DFT-r2SCAN gives NiBe4Al [P63mc] a formation energy from the elements of -0.28 eV atom⁻¹.

r²SCAN+rVV10 gives CrICl [Pmmn] a formation energy from the elements of -0.97 eV atom⁻¹.

DFT-r2SCAN gives ThGe(PO4)2 [Pc] (no spin) a formation energy from the elements of -2.69 eV atom⁻¹.

r²SCAN+rVV10 predicts that Cs2NaTbCl6 [Fm-3m] has a formation energy from the elements of -2.54 eV atom⁻¹.

DFT-r2SCAN predicts that macedonite (TiPbO3) has a formation energy from the elements of -2.54 eV atom⁻¹. Experiment gives TiPbO3 (P4mm) a formation enthalpy of -1198.7 kJ/mol (macedonite, 298.15 K).

DFT-r2SCAN gives Mg2Rh [I4/mmm] a formation energy from the elements of -0.44 eV atom⁻¹.

DFT-PBE predicts that Sn2VNb4Si [I4/mcm] has a formation energy from the elements of -0.33 eV atom⁻¹.

r²SCAN+rVV10 predicts that InLuBaTe4 [Pnma] has a formation energy from the elements of -1.31 eV atom⁻¹.

DFT-r2SCAN gives Cu11Sc4Ba2 [P-3m1] a formation energy from the elements of -0.13 eV atom⁻¹.

DFT-r2SCAN gives PtIrZr [Pnma] a formation energy from the elements of -0.92 eV atom⁻¹.

DFT-r2SCAN predicts that YNaO2 [C2/m] has a formation energy from the elements of -3.05 eV atom⁻¹.

DFT-r2SCAN gives Ni7Sb2As6 [P-3m1] a formation energy from the elements of -0.25 eV atom⁻¹.

DFT-r2SCAN predicts that Be4LaNaN4 [P4/nbm] has a formation energy from the elements of -1.17 eV atom⁻¹.

DFT-PBE predicts that Bi3La2Ba4 [Fmmm] has a formation energy from the elements of -0.77 eV atom⁻¹.

DFT-r2SCAN gives Sn2GaCo2 [P-3m1] (spin-paired calculation) a formation energy from the elements of 0.03 eV atom⁻¹.

DFT-r2SCAN predicts that Sr3GaN3 [P63/m] has a formation energy from the elements of -0.81 eV atom⁻¹.